With DFT-r2SCAN, we obtain for MnCo2AlC in P4/mmm a net moment of 0.0 μB per atom.